cubic Ag<sub>3</sub>S<sub>4</sub>Zr (P-43m, #215) was studied in PBEsol, where its average volume per atom equals 26.9 Å³ per atom. WMn2Ge (P4/mmm) was studied in MACE-MPA-0 (machine-learned potential), where its min. optical phonon freq. at Γ (imag. as negative) equals 88.61 cm-1. trigonal F<sub>6</sub>GeLiRb (P312, #149) was studied in r2SCANh, where its theoretical bandgap energy equals 8.39 eV. Within r²SCAN, Ni2CuAl5 (P2) is found to have an average distance from the Cu site to its 12 nearest neighbors of 2.639 Å.